DFT results

optB88-vdW//rev-vdW-DF2 predicts that the reaction Cu(Cp)* + H* → Cu* + CpH* on Al/Cu-terminated η2-CuAl(001) (axes b < c < a) (remark: the same calculation in rev-vdW-DF2 missed its lab check; the saddle is only one stage's, and another may be higher; DFT didn't follow the whole path) has a ΔE‡ from the separately adsorbed reactants of 1.27 eV. RPBE//rev-vdW-DF2 predicts that the reaction Hf(N(CH3)2)3(Cp)* + H* → Hf(N(CH3)2)3* + CpH* on Si-terminated HfSi(210) (axes b < c < a) (remark: the path may rise further; only an estimate, as no saddle converged) has a ΔE‡ from the separately adsorbed reactants of 0.59 eV. r²SCAN+rVV10//rev-vdW-DF2 predicts that the conversion of adsorbed Rh(acac)2 and adsorbed O to adsorbed Rh(CH$_{3}$C(O)CHC(CH$_{2}$)O)(acac) and adsorbed OH on Rh(100) (acac: acetylacetonate) (remark: the same calculation in rev-vdW-DF2 missed its lab check) has a ΔE‡ from the separately adsorbed reactants of 0.81 eV. rev-vdW-DF2 gives the surface reaction CH$_{3}$NC(CH$_{3}$)O* + O* ⟶ CH$_{3}$C(O)NCH$_{2}$* + OH* on the Co(0001) slab (remark: this method missed its lab check) a ΔE‡ from the separately adsorbed reactants of 1.27 eV. optB88-vdW//rev-vdW-DF2 predicts that the reaction Cu(C2H5)* + H* → Cu* + C2H6* on Al/Cu-terminated θ-CuAl2(101) (remark: the same calculation in rev-vdW-DF2 missed its lab check) has a ΔE‡ from the separately adsorbed reactants of 1.09 eV. RPBE//rev-vdW-DF2 gives Si$_{3}$H$_{8}$_ads + Cl_ads → SiH$_{3}$SiH$_{2}$SiH$_{2}$_ads + HCl_ads on mixed Si/Ti-terminated C54-TiSi$_{2}$(131) (a < b < c) (remark: close to its periodic image, so may depend on the cell's size; a reactant or product has no intact minimum) a ΔE‡ from the separately adsorbed reactants of 2.21 eV. RPBE//rev-vdW-DF2 gives the reaction IrCp(CO)2* + O* → Ir(CO)2* + cyclo[CH(O)CHCHCHCH]* on Ir(111) precovered with 7.4 O per nm² (1.61 nm² surface supercell) (remark: the barrier may be far too high, as the path may not begin at the reactant's lowest pose; the barrier may be too low, as DFT didn't follow the whole path; a lower path may have been missed; DFT didn't follow the whole path) a ΔE‡ from the separately adsorbed reactants of 2.81 eV. optB88-vdW//rev-vdW-DF2 predicts that the reaction MoH2Cp2* + O* → MoH2(cyclo[CCHCHCHCH])(Cp)* + OH* on Mo(110) precovered with 6.8 O per nm² (1.75 nm² cell) (remark: the same calculation in rev-vdW-DF2 missed its lab check on clean surfaces' barriers; an adsorbate's ring lies on the surface, and has nearly left its metal) has a ΔE‡ from the separately adsorbed reactants of 1.55 eV.